Formula	Case	Functional	q(Mo) (Hirshfeld, product) [e]
gas-phase reaction MoCp2 + B(OH)(OSiH3)2 → MoH(OB(OSiH3)2)Cp2	second reactant: a molecular model of boron's hydroxyl; surface modeled: silica	ωB97X-D3(BJ)	0.51